First-principles data

| crystal | case | method | remark | log10(k/s⁻¹) from the adsorbed state at 100 °C | log10(k/s⁻¹) from the adsorbed state at 200 °C | log10(k/s⁻¹) from the adsorbed state at 300 °C | log10(k/s⁻¹) from the adsorbed state at 400 °C |
|---|---|---|---|---|---|---|---|
| α-cristobalite SiO2(101) with 4.9 single Si-OH groups per nm² | reaction O-VCl3* + H2O + H2O → O-VCl2(OH)* + HCl + H2O (co-reactant's ligand exchange; following O-H* + VCl4 → O-VCl3* + HCl; the grafted V is bonded to one O and one OH of the surface), A = 1.63 nm² per surface cell | transition-state theory on HSE06-D3(BJ)//r2SCAN+rVV10 with a ωB97M-V cluster correction | r2SCAN+rVV10 missed its lab check on barriers; the products lie above the transition state | 0.4 | 2.8 | 4.5 | 5.6 |